Calculated properties

* gaseous Ni(C2H4)(CO)3, name: tricarbonyl(ethylene)nickel: ωB97X-D3(BJ) Hirshfeld charge q(Ni) -0.05 e, Hirshfeld charge on the C2H4 ligand 0.05 e, lowest net charge of one carbonyl ligand from Hirshfeld population analysis -0.01 e, Hirshfeld charge of the most positive CO ligand 0.01 e
* gaseous Ni(CO)(N2)⁻, doublet, anion of: carbonyl(dinitrogen)nickel: ωB97X-D3(BJ) Hirshfeld charge q(Ni) -0.25 e, Hirshfeld fragment charge of CO -0.35 e, Hirshfeld charge on the dinitrogen ligand -0.40 e, Hirshfeld atomic spin population of nickel 0.00, unpaired spin population on the carbon monoxide ligand from Hirshfeld analysis 0.37, Hirshfeld spin population on the dinitrogen ligand 0.63
* gaseous Ni(iPr-amd), name: (N,N'-diisopropylacetamidinato)nickel: ωB97X-D3(BJ) Hirshfeld charge q(Ni) 0.20 e, Hirshfeld charge on the N,N'-diisopropylacetamidinato ligand -0.19 e, Hirshfeld atomic spin population of nickel 0.93, Hirshfeld spin population on the N,N'-diisopropylacetamidinato ligand 0.06
* gaseous Ni(CO)3(NCMe)⁻, doublet, in loosely held pieces, anion of: (acetonitrile)tricarbonylnickel: ωB97X-D3(BJ) Hirshfeld charge q(Ni) -0.20 e, Hirshfeld atomic spin population of nickel 0.11
* gaseous NiCp2⁺, doublet, cation of: bis(cyclopentadienyl)nickel: ωB97X-D3(BJ) (remark: a structure keeps a stray imaginary mode) Hirshfeld charge q(Ni) 0.24 e, sum of Hirshfeld atomic charges over each C5H5 ligand 0.38 e, Hirshfeld atomic spin population of nickel 0.65, Hirshfeld spin population on each cyclopentadienyl ligand 0.17
* gaseous Ni(CO)3(N2)⁻, doublet, in loosely held pieces, anion of: tricarbonyl(dinitrogen)nickel: ωB97X-D3(BJ) Hirshfeld charge q(Ni) -0.22 e, Hirshfeld atomic spin population of nickel 0.13
* gaseous Ni(OH)⁻, triplet, anion of: hydroxonickel: ωB97X-D3(BJ) (remark: a ground state's spin is unsure) Hirshfeld charge q(Ni) -0.57 e, q_Hirshfeld(OH) -0.43 e, Hirshfeld atomic spin population of nickel 1.89, Hirshfeld spin density on the hydroxide ligand 0.11
* gaseous Ni(CO)2(NCMe)⁺, doublet, cation of: (acetonitrile)dicarbonylnickel: ωB97X-D3(BJ) Hirshfeld charge q(Ni) 0.28 e, lowest net charge of one carbonyl ligand from Hirshfeld population analysis 0.19 e, Hirshfeld charge of the most positive CO ligand 0.20 e, Hirshfeld charge on the acetonitrile ligand 0.33 e, Hirshfeld atomic spin population of nickel 0.92, lowest Hirshfeld spin population among the carbonyl ligands 0.02
* gaseous Ni(EtCp)2⁻, doublet, rearranged, anion of: bis(ethylcyclopentadienyl)nickel: ωB97X-D3(BJ) Hirshfeld charge q(Ni) 0.14 e, Hirshfeld atomic spin population of nickel 0.89
* gaseous Ni(CO)2(PMe3), name: dicarbonyl(trimethylphosphine)nickel: ωB97X-D3(BJ) Hirshfeld charge q(Ni) -0.12 e, q_Hirshfeld per CO ligand -0.06 e, Hirshfeld charge on the trimethylphosphine ligand 0.24 e
* gaseous NiCl, name: nickel monochloride: ωB97X-D3(BJ) Hirshfeld charge q(Ni) 0.33 e, Hirshfeld charge q(Cl) -0.33 e, Hirshfeld atomic spin population of nickel 0.96, Hirshfeld atomic spin population of chlorine 0.04
* gaseous Ni(MeCp)2⁺, doublet, cation of: bis(methylcyclopentadienyl)nickel: ωB97X-D3(BJ) Hirshfeld charge q(Ni) 0.23 e, Hirshfeld charge on each methylcyclopentadienyl ligand 0.38 e, Hirshfeld atomic spin population of nickel 0.68, Hirshfeld spin population on each methylcyclopentadienyl ligand 0.16
* gaseous NiOCl⁺, singlet, rearranged, cation of: chlorooxonickel: ωB97X-D3(BJ) (remark: lacks the spin-orbit correction) Hirshfeld charge q(Ni) 0.70 e, Hirshfeld charge q(O) -0.07 e, Hirshfeld charge q(Cl) 0.37 e
* gaseous NiH⁺, triplet, cation of: nickel monohydride: ωB97X-D3(BJ) Hirshfeld charge q(Ni) 0.96 e, Hirshfeld charge q(H) 0.04 e, Hirshfeld atomic spin population of nickel 1.85, Hirshfeld atomic spin population of hydrogen 0.15
* gaseous Ni(CO)3(N2)⁺, doublet, cation of: tricarbonyl(dinitrogen)nickel: ωB97X-D3(BJ) Hirshfeld charge q(Ni) 0.20 e, q_Hirshfeld per CO ligand 0.20 e, Hirshfeld charge on the dinitrogen ligand 0.19 e, Hirshfeld atomic spin population of nickel 0.92, Hirshfeld spin density on each carbonyl ligand 0.02, Hirshfeld spin population on the dinitrogen ligand 0.02
* gaseous NiI⁺, triplet, cation of: nickel monoiodide: ωB97X-D3(BJ) (remark: a ground state's spin is unsure) Hirshfeld charge q(Ni) 0.65 e, Hirshfeld charge q(I) 0.35 e, Hirshfeld atomic spin population of nickel 1.28, Hirshfeld atomic spin population of iodine 0.72